Simulation summary

Al7N2P2As3 (space group Cm) | HSE06 | theoretical E_gap 1.57 eV
Sr2PtAuGa12 (space group I4/mmm), (100)-plane biaxial strain: +3%, cell clamped out of plane | HSE06 | theoretical E_gap 0.00 eV
In4Ga3P6Sb (space group R3m) | HISS+SOC | theoretical E_gap 0.40 eV
lithium azide (space group R-3m), sheared by +2.25% between the [0001] and [1-100] axes | evGW0@r2SCAN | theoretical E_gap 7.38 eV
C2H3AuClN (space group P21/m) | HSE06+D3(BJ) | theoretical E_gap 4.58 eV
Ba2WAlO6 (space group Fm-3m) | PBEsol | theoretical E_gap 0.00 eV
HfTiN2 (space group Pmmn) | r2SCAN | theoretical E_gap 0.00 eV
Ta3VMoC5 (space group Cm) | HSE06 | theoretical E_gap 0.00 eV